DFT results

At the optB88-vdW//rev-vdW-DF2 level, the elementary step RuH(PF3)3* + * → RuH(PF3)2* + PF3* on Al-terminated RuAl(100) (remark: this method puts whole depositions too far uphill; an adsorbate has partly split) shows a reaction energy for separately adsorbed reactants and products of -1.16 eV. At the PBE0-D3(BJ)//ωB97X-D3(BJ) level, NbH⁻ formation by electron attachment to gas-phase Nb(O)H with loss of a neutral oxygen atom (remark: not checked against measurements; a ground state's spin is unsure) shows a minimum energy thermochemically required for the reaction at 0 K of 6.83 eV. According to r²SCAN+rVV10, a surface Ru atom (bonded to 9 Ru, and to F of the adsorbate; level with the adsorbate-free surface's top heavy atom) beside reacted ClF3 (split into ClF2 (on Ru) and F (on Ru)) on Ru(0001) with one fcc-bound H atom per top-layer Ru atom (adsorbed at an areal density of 0.99/nm²) (remark: other products may be lower) has a lower end of the Ru–Ru bond-length range of 2.56 angstrom, a max. Ru-Ru bond distance of 2.72 angstrom and a r(Ru_surf–F_ads) of 2.01 angstrom. At the DFT (r2SCAN) level, a Ga atom (neighbours O at 1.83, 1.84, 1.85 and 1.87 Å; nearest metal Zn at 3.01 Å; 2.47 Å from the defect) at interstitial H (charge +1; as a hydroxyl; nearest metals Ga at 2.5 Å, In at 2.7 Å, Zn at 3.0 Å, In at 3.2 Å and Ga at 3.6 Å) in amorphous InGaZnO4 cooled from the melt at 270 K/ps (remark: not checked against measurements; a learned potential made the glass; without the cell's charged background, about 0.2 eV higher per unit of positive charge; with the core hole its sign may differ) shows an initial-state Ga 1s core-level binding energy shift relative to the Ga average in the defect-free film of 0.24 eV and an initial-state ΔBE(Ga 1s) vs. the same atom without the defect of 0.68 eV. At the r²SCAN ΔSCF level, the metal atom (of those within 4 Å) whose 1s level changes most at interstitial H (charge +1) in amorphous indium gallium zinc oxide with an atomic ratio of In:Ga:Zn = 1:1:4 (remark: not checked against measurements; a learned potential made the glass; some sites include a lasting rearrangement of the glass) shows an intersite spread in the chemical shift of the Zn 2p photoelectron binding energy (1σ, restricted to the 8 sites where that atom is Zn) of 0.44 eV. According to r²SCAN+rVV10, one In atom on a free-standing pristine SnS2 monolayer with the octahedral 1T structure (as adsorbed) has a Bader charge on the In atom of 0.69 e and a nearest-neighbour In–S distance of 2.90 angstrom. At the r²SCAN+rVV10//rev-vdW-DF2 level, the reaction Al(CH2CHCH2)(N(CH3)2)2* → Al(CH2CHCH2)(N(CH3)2)* + N(CH3)2* on Al/Rh-terminated RhAl(110) (remark: this method puts whole depositions too far uphill) shows a reaction energy for separately adsorbed reactants and products of 0.15 eV. According to r²SCAN on HSE06 geometries, tantalum at an interstitial site in diamond cubic Si (space group No. 227) (charge +1, spin 1, about C3v symmetry, nucleus: Si with 4 Si at 2.34 to 2.46 Å and 1 Ta at 2.81 Å, 2.81 Å from the atom with the most spin, mean of 3 alike) (remark: the ground state is unsure; sensitive to the k-mesh; the isotropic part lacks core polarization) has an isotropic part of the ²⁹Si hyperfine tensor of -0.27 MHz and an anisotropic part b of the silicon-29 hyperfine interaction (where A∥ = a + 2b) of -2.39 MHz. At the RPBE level, high-Σ asymmetric grain boundary in fcc Cu (Σ75, 52.2°, planes (3 -4 0)/(2 -11 10)) with interstitial F (MLIP stability rank 21/62 (rank 1 most stable), solute coverage 1.04 atoms/nm²) (remark: not checked against measurements; the solute changed the boundary's structure; may depend on the cell's size) shows a segregation energy, E_seg = E(segregated) − E(most stable site in bulk Cu) of -0.55 eV. According to transition-state theory with Eckart tunneling on CCSD(T)//ωB97X-D3(BJ), the gas-phase silylation GaF3 + SiH4 → Ga(SiH3)F2 + HF (remark: not checked against measurements; its basis overbinds saddles with such heavy atoms, so the barrier is probably too low) has a log10 k at 100 °C (high-pressure limit, k in cm³ molecule⁻¹ s⁻¹) of -29.0, a log10 k at 200 °C (high-pressure limit, k in cm³ molecule⁻¹ s⁻¹) of -25.5, a log10 k at 300 °C (high-pressure limit, k in cm³ molecule⁻¹ s⁻¹) of -23.1 and a log10 k at 400 °C (high-pressure limit, k in cm³ molecule⁻¹ s⁻¹) of -21.4. According to ωB97M-V//ωB97X-D3(BJ), the reaction MoCl2(OH)⁺(g) → MoCl2(g) + OH⁺(g) (remark: not checked against measurements) has a dissociation energy (T = 0 K) of 8.71 eV. At the DD-RSH-CAM level, interstitial Zn in alpha-TeO2 (space group P41212) shows a minimum Zn–O interatomic distance in charge state +2 of 1.95 angstrom and a minimum Zn–O interatomic distance in charge state 0 of 1.92 angstrom. At the LAK on r²SCAN geometries level, an In atom (bonded to 5 O at 2.10 to 2.29 Å) in amorphous In-Ga oxide (In:Ga = 1:1) (defect-free, quenched sample 3) (remark: such values missed their lab check, which had only other elements; a learned potential made the glass) shows a ¹¹⁵In NQCC (C_Q) of 398 MHz. According to rev-vdW-DF2, the reaction SiBr3N(CH3)2* → N(CH3)2* + SiBr3* on Si-terminated tetragonal WSi2(112) (remark: not checked against measurements) has a reaction energy for separately adsorbed reactants and products of -1.05 eV. At the rev-vdW-DF2 level, Mo(N(CH3)2)3 adsorbed on Mo/N-terminated β-Mo2N(001) shows a Bader charge on the adsorbate (net) of -0.33 e, a ΔΦ_ads at an area of 1.62 nm² per adsorbate of -0.73 eV and a highest harmonic vibrational frequency of the adsorbate of 3000 cm-1. According to r²SCAN ΔSCF on r²SCAN+rVV10 geometries, a surface Rh atom (bonded to 9 Rh, and to Ta of the adsorbate; 0.1 Å below the adsorbate-free surface's top heavy atom) beside intact adsorbed TaCl5 on clean Rh(111) (adsorbed at an areal density of 1.01/nm²) (remark: its lab check passed, but had no case like this) has a BE(Rh 3d5/2) relative to the Fermi edge with single-line experimental calibration of 307.01 eV, a ΔE_B(Rh 3d5/2) relative to the substrate line of -0.21 eV, a Rh 3d5/2 core-level shift excluding final-state screening, relative to the same line of the substrate of -0.48 eV and a final-state term of ΔE_B(Rh 3d5/2) relative to the substrate peak of 0.27 eV. According to TASK on r²SCAN geometries, GaAs (F-43m) with C on 3.7% of the Ga sites (8.1×10²⁰ cm⁻³) (periodic array of neutral dopants, at the undoped r2SCAN lattice, no spin-orbit coupling) (remark: not checked against measurements) has a theoretical mean height above the valence band edge of the impurity band in the forbidden gap of 1.10 eV, a theoretical in-gap impurity band minimum (energy above the VBM) of 0.20 eV, a theoretical E_max(in-gap impurity band) − E_v of 1.49 eV, a fractional occupation of the impurity band in the band gap of 50 %, a C character of the in-gap impurity band of 20 % and a projection of the in-gap impurity band onto the atoms adjacent to C of 35 %. According to HSE06 on r²SCAN geometries, an In atom (neighbours O at 2.05, 2.06, 2.07 and 2.08 Å; nearest metal Zn at 3.11 Å; 4.8 Å from the defect) at an O vacancy (charge +1; the missing O was bonded to 1 In and 2 Ga; nearest metals Ga at 1.8 Å, Ga at 2.1 Å, In at 2.6 Å, Ga at 3.3 Å and Zn at 3.6 Å) in amorphous indium gallium zinc oxide with an atomic ratio of In:Ga:Zn = 3:2:1 (remark: not checked against measurements; a learned potential made the glass; it may ionize in a larger cell; this method's Ga and In couplings were 30 to 70% too small in two measured radicals; the isotropic part lacks core polarization; this form is never the stable one in HSE06) has an isotropic hyperfine constant A_iso of ¹¹⁵In of 112 MHz, a principal hyperfine parameter A_ii of ¹¹⁵In (smallest in magnitude) of 111 MHz, a ¹¹⁵In A-tensor principal value (middle by absolute value) of 111 MHz and a ¹¹⁵In A-tensor principal value (largest by absolute value) of 116 MHz. At the rev-vdW-DF2//r²SCAN+rVV10 level, the reaction Ru(chd)(CO)3 → Ru(chd)(CO)2* + CO* (Ru(chd)(CO)3 = tricarbonyl(1,3-cyclohexadiene)ruthenium) at a full inhibitor layer of butanal (bound by butanal → C4H7O* + ½ H2; 5.6 per nm²) on clean TiN(100) (lateral cell area: 1.78 nm²) (remark: not checked against measurements; a structure isn't fully relaxed; from a constrained structure, not a true saddle) shows a transition-state level, with the zero of energy at the separated reactants of 5.10 eV and a shift of the transition-state energy by the inhibitor, inhibited less uninhibited surface, each at its best site of 5.56 eV. At the DFT (r2SCAN) level, a vacancy of Si next to interstitial H in zinc-blende SiGe (space group F-43m) (an ordered alloy, charge +1, C3v symmetry, atom: the defect's H, with 1 Ge as neighbours) (remark: a nearby empty level may soften the modes too much; the cell may be too small) shows an on-site IFC along the stiffest principal axis (rest of the lattice fixed) of 14.4 eV/Å², an on-site force constant along the intermediate principal axis (all other atoms fixed) of 1.04 eV/Å² and a smallest eigenvalue of the on-site force-constant matrix with all other atoms held fixed of 1.01 eV/Å². According to optB88-vdW//rev-vdW-DF2, TaH2 (space group No. 225) (remark: not checked against measurements) has a formation energy from the elements of -0.10 eV atom⁻¹. At the r²SCAN + Boltzmann transport with a constant mean free path level, antiperovskite Y3TlC (space group Pm-3m) (r2SCAN structure) (remark: not checked against measurements; its Fermi surface is small, so slight doping could change this greatly) shows an orbital magnetoresistance with the field perpendicular to the current (three-axis average, field × mean free path = 100 T nm) of 8.5 %, an orbital magnetoresistance with the field perpendicular to the current (three-axis average, field × mean free path = 1000 T nm) of 260 %, a longitudinal orbital MR (three-axis average, field × mean free path = 100 T nm) of 1.9 % and a longitudinal orbital MR (three-axis average, field × mean free path = 1000 T nm) of 12 %. At the rev-vdW-DF2 level, the reaction cyclo[CH(SiI3)CHCHCHCH]* → (Cp)* + SiI3* on Si-terminated C49-TiSi2(021) (axes a < c < b) shows a silicon-carbon distance in the activated complex (bond being broken) of 2.38 angstrom, a magnitude of the imaginary frequency at the transition state in the rigid-slab approximation of 61 cm-1, a q_Bader(ads) at the TS of -0.91 e and a ΔE_ZPE‡ for the forward reaction of -0.06 eV. At the HSE06 on r²SCAN geometries level, an O atom (bonded to 2 In, 1 Ga and 1 Zn at 1.95 to 2.27 Å) in amorphous indium gallium zinc oxide with an atomic ratio of In:Ga:Zn = 1:2:1 (defect-free, melt-quenched sample 2) (remark: such values missed their lab check; a learned potential made the glass; the sign means little, as η is near 1) shows a ¹⁷O quadrupole coupling C_Q (eQV_zz/h) of -1.96 MHz.